Simulation summary

We ran r2SCAN on cubic VCoRhSn (F-43m) and found that its atomic volume is 15 A^3/atom.

We ran r2SCAN on trigonal MoCrB4 (P3m1) and found that its atomic volume is 9 A^3/atom.

When hexagonal Ni3ZnAs2(10-11) (P6/mmm) (NM calculation) is calculated with r2SCAN, the E_surf is 0.8 J m-2.

We ran r2SCAN on cubic CoO (Fm-3m) and found that its compression modulus is 199 GPa. In experiments on it, the bulk modulus is 185 GPa (polycrystal, 298 K).

When tetragonal Hg4SiO4 (I41/a) is calculated with r²SCAN+rVV10, the E_form is -1.2 eV atom⁻¹.

We ran r²SCAN+rVV10 on trigonal Te2S5 (P3121) and found that its mass density is 3.64 g/cm³, its energy above the convex hull of competing phases is 40 meV per atom and its atomization energy per atom is 2.87 eV atom⁻¹.

We ran r2SCAN on monoclinic ZrSi6 (C2/m) and found that its net spin moment is 0.0 μ_B/atom.

When orthorhombic Sr3Mo2Al3 (Cmcm) is calculated with r2SCAN, the atomic volume is 30 A^3/atom.

We ran PBEsol on cubic ZrNb3Mn4Sb4 (P-43m) and found that its net spin moment is 0.4 μ_B/atom.

When tetragonal LaGeNbSe5 (P4/nmm) is calculated with r²SCAN+rVV10, the mass density is 5.60 g/cm³, the energy above the convex hull of competing phases is 369 meV per atom, the atomization energy per atom is 4.42 eV atom⁻¹ and the DOS at EF is 0.49 per eV per atom.

We ran r2SCAN on hexagonal CoRu4Rh3 (P-6m2) and found that its energy gain ΔE of the spin-spiral (SS) state vs. the lowest collinear state is 0.0 meV per magnetic atom, its magnitude of the spin-spiral wave vector q is 0 ° per nm and its spin-spiral turn angle between the closest neighbors that turn, measured from collinear alignment is 0.00 deg.

We ran r²SCAN+U on MnFeSc2O6 (R3m) and found that its atomic volume is 11 A^3/atom.

We ran r²SCAN+U on tavorite LiNi(SO4)F(110) and found that its ionization potential (IP) is 7.9 eV.

We ran r²SCAN+rVV10 on RbCaScS3 (P21/m) and found that its atomic volume is 24 A^3/atom.

When La2ZnNiS6 (Pc) is calculated with r²SCAN+rVV10 (remark: the magnetic order is undecided), the largest site-resolved magnetic moment is 1.32 μB, the Js is 0.00 T and the magnitude of the spin polarisation P at the Fermi energy is 0.00 %.

When tetragonal ThFe2Ge2 (I4/mmm) is calculated with r2SCAN, the largest site-resolved magnetic moment is 2.61 μB, the Js is 0.00 T, the magnitude of the spin polarisation P at the Fermi energy is 0.00 % and the E(lowest non-FM order) − E(FM) is -11 meV per magnetic atom.

When monoclinic Mn3FeGe3 (P2) is calculated with r2SCAN, the atomic volume is 14 A^3/atom.

We ran r²SCAN+rVV10 on cubic Ag2TiSnO6 (Pn-3) and found that its mass density is 7.00 g/cm³, its energy above the convex hull of competing phases is 49 meV per atom and its atomization energy per atom is 4.81 eV atom⁻¹.

We ran r2SCAN on orthorhombic In2MoO6 (P212121) and found that its atomic volume is 12 A^3/atom.

When GaO(OH)·H2O (P1) (no spin) is calculated with r²SCAN+U, the mass density is 3.62 g/cm³. In the lab, Ga(OH)3 (Im-3) shows a density of 3.84 g/cm³.

When L12 Mn3Ge is calculated with r2SCAN, the net spin moment is 0.0 μ_B/atom. Measurements on Mn3Ge (D0_22, I4/mmm) find a saturation moment per atom of 0.23 μB (298 K, composition Mn3.4Ge).

We ran r2SCAN on orthorhombic Ti4CoC2 (Cmcm) and found that its atomic volume is 12 A^3/atom.

When monoclinic Al3B2 (P2/m) is calculated with r2SCAN, the atomic volume is 12 A^3/atom.

We ran PBEsol on trigonal Mg2ScTi2VN6 (P3m1) and found that its rigidity modulus is 169 GPa and its modulus of elasticity is 406 GPa.